Simulation summary

Q: What does r2SCAN meta-GGA give for Mg3TeO6 (space group R-3) (at 600 K)?
A: The κph is 4.2 W m-1 K-1, the isotopically pure lattice thermal conductivity is 4.2 W m-1 K-1, the κ_lat (grain size 100 nm) is 3.5 W m-1 K-1, the lattice heat diffusivity is 1.2 mm²/s, the constant-volume volumetric heat capacity ρc_v is 3.43 MJ/(m³ K) and the Cv-weighted anharmonic phonon linewidth as % of frequency is 3.9.

Task: estimate the r2SCAN meta-GGA result for WFeSi (space group F-43m) (at 600 K).
Answer: κph 18 W m-1 K-1, isotopically pure lattice thermal conductivity 18 W m-1 K-1, κ_lat (grain size 100 nm) 10 W m-1 K-1, lattice heat diffusivity 6.2 mm²/s, constant-volume volumetric heat capacity ρc_v 2.85 MJ/(m³ K) and Cv-weighted anharmonic phonon linewidth as % of frequency 0.69

Q: What does r2SCAN+U give for K₂MnNb₆Cl₁₈ (space group R3̄) (at 300 K)?
A: The lattice thermal conductivity (κl) along [100] is 0.58 W m-1 K-1, the κL along b is 0.58 W m-1 K-1 and the lattice part of the thermal conductivity along c is 0.69 W m-1 K-1.

Q: What does r2SCAN+U give for MnHf(AsO₄)₂ (space group I4̄m2) (at 300 K)?
A: The lattice thermal conductivity (κl) along [100] is 6.7 W m-1 K-1, the κL along b is 6.7 W m-1 K-1 and the lattice part of the thermal conductivity along c is 8.0 W m-1 K-1.